Mg₂Cu [Fddd, No. 70] by DFT-r2SCAN => mean Bader basin volume (Mg) 8.7 Å³, mean Bader basin volume (Cu) 35.8 Å³
FeV₃O₈ [C2, No. 5] by r²SCAN+U shifted to the HSE06 gap => refractive index at long wavelengths 2.14, electronic permittivity 4.57, refractive index at 589 nm 1.81, birefringence at long wavelengths 0.072, birefringence at 589 nm 0.243, onset of direct absorption at 1 per μm 1.45 eV